Computed values

regular Si-Si bond with added F near the interface of SiO₂ on relaxed Si₀.₅Ge₀.₅(001), depth in Si₀.₅Ge₀.₅ = 0.7 Å, relative to interface 2 | TASK (remark: one site in one model; a metastable level in HSE06; the passivant doesn't stay bonded at the defect; the same calculation in HSE06 missed its lab check) | transition level above valence band of Si0.5Ge0.5 (0/-1) 0.18 eV